Crystal  Space group  System  Functional  Remark  Result  expt.
SrCa₃Rh₂Ag₂N₂  Fmmm, #69  -  MACE-MPA-0 (machine-learned potential)  -  transverse speed of sound in a polycrystal 2.368 km/s; elastic Debye temperature 288.9 K  -
Al2O3  P21/c  (001) surface, 5.0 Å film  HSE06  -  theoretical band gap 5.56 eV  bulk Al2O3 (α (sapphire), R-3c): band gap 8.8 eV
Ta₈Zn intermetallic  I4/mmm, #139  -  r2SCAN+SOC  -  density of states within about 0.2 eV of the Fermi level 0.881 states/eV per atom  -
Li₄Ba₂As₃P  Amm2, #38  -  HSE06  -  formation energy -0.98 eV/atom  -
Pb6SnS3Se4  P1  neutral S-on-Pb antisite (site 1 of 6), 28-atom cell, from the pure elements  PET-OMat-S (machine-learned potential)  -  formation energy 2.19 eV  -
Pt₃Cu₂ intermetallic  P-3m1, #164  (10-10) slab, 7.0 Å film  LDA  doubtful: it includes the strain energy of another functional's geometry  surface energy 2.74 J/m2  -
radium thallium tantalum oxide Ra₂TlTaO₆  Fm-3m, #225  -  PET-MAD-S 1.6 (machine-learned potential)  without LO-TO splitting  highest zone-center phonon 743 cm-1  -
magnesium chromium phosphide MgCr₆P₄  P-6m2, #187  point defect v_Cr (q = 0) (4-fold site), 33-atom cell  r2SCAN  doubtful: it relaxed to a cell whose proportions differ from the given one's by over 8%  density of states within about 0.4 eV of the Fermi level 0.527 states/eV per atom; spin polarisation near the Fermi level 9.38 %; net spin moment of the cell 25.07 μB; largest spin moment on one atom 2.300 μB  -
Cd₃Zn₃S₂Se₄  Pm, #6  -  r2SCAN  -  formation energy -0.80 eV/atom  -
titanium vanadium oxide Ti₂VO₆  Pnnm, #58  (100) slab, 4.7 Å film  HSE06  -  largest spin moment on one atom 0.793 μB  -
InScO3  R3m  neutral Sc vacancy, 35-atom cell  PBEsol  -  theoretical widest gap near the Fermi level 1.792 eV; theoretical gap between filled and empty levels 0.000 eV  -
radium scandium tungsten oxide Ra₂ScWO₆  Fm-3m, #225  point defect Ta_W, 1 in 4  PBEsol  -  substitution energy -2.85 eV  -
IrIn₃ intermetallic  P4₂/mnm, #136  point defect Ge_In (8-fold site), 1 in 24  r2SCAN  -  density of states within about 0.4 eV of the Fermi level 0.315 states/eV per atom  -
calcium ruthenium rhodium carbide CaRuRhC₂  I-4m2, #119  (100) slab, 7.4 Å film  PBEsol  -  surface energy 1.65 J/m2  -
Al₅Sb₃Se₃  Pmm2, #25  point defect Si_Al (next to 3 Sb and 1 Se), 5% Si  HLE17  -  theoretical widest gap near the Fermi level 1.401 eV; theoretical gap between filled and empty levels 0.000 eV  -
CuP2BiSe6  R-3  sheet, 2 layers  r2SCAN+D3(BJ)  -  cleavage energy 0.33 J/m2  -